First-principles data

BaSrSnTiO6 in Pmmm / HSEsol (remark: doubtful: it includes the strain energy of another functional's geometry) / energy of mixing from Ba2SnTiO6 and Sr2SnTiO6 in the P4/mmm structure 3.029 meV/atom